Calculated properties

compound	case	theory	remark	result
α-cristobalite SiO2(101) with 4.9 single silanols per nm²	etch step (*O)2SiF2 + MeOH(g) → (*O)SiF2(OCH3) + *OH (MeOH breaking the Si-O back bond; once the site has reacted with 1 HF), 1.63 nm² cell	r²SCAN+rVV10	charges from the smooth valence density	total Bader charge of the atoms that came from the gas (at the transition state) -0.03 e; total Bader charge of the atoms that came from the gas (with the products adsorbed) -0.10 e
β-Si3N4(0001) with 6.0 NH2 and 6.0 NH per nm²	etch step (*N)2SnF2 + H2O(g) → (*N)SnF2(OH) + *NH (H2O breaking the Sn-N back bond; once the site has reacted with 1 HF; Sn in place of the reacting Si atom; the site also has a dative bond to *NH2), 1.50 nm² cell	r²SCAN+rVV10	charges from the smooth valence density	total Bader charge of the atoms that came from the gas (with the products adsorbed) -0.19 e